r2SCAN+U run on Li4Cr5Ti3O16 [No. 8] finished: percentage of the positive CTE contribution offset by negative-Grüneisen modes at 300 K (r2SCAN+U) = 0.00 %, r2SCAN+U full-QHA orientation-averaged linear expansion coefficient α_L(300 K) = 9.5 10⁻⁶/K
HSE06 run on CuGa3As2Te2 [No. 115] finished: calculated band gap E_g = 0.84 eV
an optimally tuned hybrid (PBE-based, with a spin-orbit correction) run on SrZn2O3 [No. 31] finished: calculated E_g,dir − E_g,fund (OT hybrid functional) = 0.00 eV
r2SCANh run on GaMoO4 [I41md] finished: magnetic moment = 0.00 μB/atom
r2SCAN+rVV10 run on HfGeTe3 [No. 62] finished: phonon MFP at 50% of cumulative κ_L at 300 K from the Boltzmann transport equation with r2SCAN = 15.2 nm, four-phonon scattering fraction for heat-carrying modes at 300 K from the Boltzmann transport equation with r2SCAN = 9.5 %
HSE06 run on Y2CTe [No. 194] finished: mass density = 5.93 g/cm3, decomposition energy (negative if stable) = -36 meV/atom
r²SCAN run on Ag2W2O7 [P-1] finished: magnetic moment = 0.00 μB/atom
r2SCAN, for the best-conducting or the mean polarisation run on Zr3Zn3N [Fd-3m] (remark: above a zero of ε1 at 0.20 eV that is too damped to count) finished: lowest plasmon energy (best-conducting or mean polarization) = 15.23 eV
Boltzmann equation in PET-OMat, on a structure that the potential relaxed and DFT didn't run on Ca2Mn3O8 [No. 12], temperature: 300 finished: Tr(κ_L)/3 at 300 K (BTE, ML interatomic potential) = 13.29 W/m-K, phonon thermal conductivity in the direction of highest conductivity at 300 K from Boltzmann transport calculations with an ML potential = 16.06 W/m-K, lowest directional lattice thermal conductivity at 300 K from the Boltzmann transport equation with a machine-learning interatomic potential = 8.86 W/m-K, max-to-min anisotropy ratio of the phonon thermal conductivity at 300 K from BTE calculations with a machine-learned force field = 1.81, Tr(κ_L)/3 of the isotope-pure crystal at 300 K from the phonon Boltzmann equation with an ML interatomic potential = 13.39 W/m-K, MLIP-BTE average phonon linewidth normalized by frequency at 300 K = 0.92 %
r²SCAN run on SrAg4Si2 [No. 65] finished: modulus of rigidity = 36 GPa, Young modulus = 94 GPa
Boltzmann equation in the hybrid HSE06 run on Cr5(PO4)4 [No. 2] finished: coherence fraction κ_C/κ_L at 300 K (HSE06, BTE) = 10.27 %, average phonon linewidth as a percentage of frequency at 300 K from a BTE calculation at the HSE06 level = 1.91 %
a fit to the RPA's screening (on r2SCAN's bands) run on Ba2La2Se5 [No. 64] finished: inverse screening length = 1.23 Å⁻¹